Computed values

Compound	Case	Functional	Remark	Core-level Si 2p3/2 binding energy (from the vacuum level of the adsorbate-free surface, calibrated to one measured line) [eV]	Core-level Si 2p3/2 binding-energy shift (relative to the substrate's own line) [eV]	Initial-state part of the Si 2p3/2 shift (relative to the substrate's own line) [eV]	Final-state (screening) part of the Si 2p3/2 shift (relative to the substrate's own line) [eV]
Si(100)-(2×1), with one H on each dimer atom	surface Si atom (bonded to 3 Si, and to Si of the adsorbate; 1.1 Å below the adsorbate-free surface's top heavy atom) beside reacted SiCl2 (inserted into a surface Si-Si bond), coverage 0.85 per nm²	r2SCAN ΔSCF on r2SCAN+rVV10 geometries	its lab check passed, but had no case like this; other products may be lower	103.86	0.01	-0.05	0.06